Calculated properties

Ni5Ga2Sb (I4/mmm) was studied in SevenNet-0 (machine-learned potential), where its ΔEf equals -0.3 eV per atom.